Compound & Space group & Method & Remark & θ$_{D}$ from the mean sound velocity [K] \\
\hline
full-Heusler ZrCo$_{2}$Ga & - & DFT (PBEsol) & - & 418.8 \\
PtSi & C2/m & DFT (r2SCAN) & - & 238.4 \\
MnFe$_{2}$Al & F$\bar{4}$3m & DFT (r2SCAN) & not the ground state & 458.2 \\
Ca$_{2}$LaPt$_{2}$PdSn$_{3}$ & Amm2 & DFT (PBEsol) & - & 251.5 \\